First-principles data

| Formula | Symmetry | Case | Functional | Remark | Surface energy [J/m2] | measured |
|---|---|---|---|---|---|---|
| FeB-type hafnium monosilicide | Pnma, no. 62 | (001) face, 7.9 Å film | revPBE | doubtful: it includes the strain energy of another functional's geometry | 2.19 | - |
| W₂MoSi₆ | C222, no. 21 | (001) face, 19.9 Å film | vdW-DF | doubtful: it includes the strain energy of another functional's geometry | 1.83 | - |
| CaCdF₄ | R3̄m, no. 166 | (112̄0) face, 7.6 Å film | DFT-PBE | doubtful: it includes the strain energy of another functional's geometry | 0.51 | - |
| AlBAs₂ | R3m, no. 160 | (112̄0) face, 16.4 Å film | DFT-PBE | doubtful: it includes the strain energy of another functional's geometry | 0.40 | - |
| hexagonal nickel monoselenide | - | (101̄0) face, 6.3 Å film | DFT (LDA) | doubtful: it includes the strain energy of another functional's geometry | 0.90 | - |
| CoFe | Cmmm | (100) surface, 4.2 Å film | MACE-MPA-0 (machine-learned potential) | - | 2.56 | - |
| LiNbO3-type magnesium metasilicate | - | (112̄0) face, 9.7 Å film | PBEsol+D3(BJ) | doubtful: it includes the strain energy of another functional's geometry | 2.21 | - |
| LiCoAs | P4/nmm, no. 129 | (100) face, 7.5 Å film | r2SCAN+rVV10 | doubtful: it includes the strain energy of another functional's geometry | 1.36 | - |
| ZrO2 | Pca21 | (100) surface, 8.0 Å film | DFT-PBE | - | 1.07 | ZrO2 (amorphous): mean surface energy = 0.7 J/m² (surface enthalpy, derived from calorimetric data) |
| CaZn2Si2 | Imm2 | (100) surface, 8.2 Å film | DFT-PBE | - | 0.83 | - |
| zinc monoxide (ZnO) | F4̄3m, no. 216 | (110) face, 6.4 Å film | DFT-PBEsol | - | 1.03 | - |
| TiNiGe₂ | Pmn2₁, no. 31 | (100) face, 7.7 Å film | DFT-PBEsol | - | 1.31 | - |
| FeSi-type chromium monosilicide | - | (001) face, 6.8 Å film | DFT (LDA) | doubtful: it includes the strain energy of another functional's geometry | 2.53 | - |
| Ga₃PAsSb | P3m1, no. 156 | (112̄0) face, 8.1 Å film | DFT-PBE | doubtful: it includes the strain energy of another functional's geometry | 0.46 | - |
| ordered GaP₀.₄As₀.₄Sb₀.₂ | R3m, no. 160 | (112̄0) face, 8.1 Å film | PET-MAD-S 1.6+D3(BJ) (machine-learned potential) | - | 0.79 | - |
| epsilon-tantalum(III) nitride | P6̄2m, no. 189 | (101̄0) face, 6.0 Å film | DFT-PBEsol | - | 3.70 | - |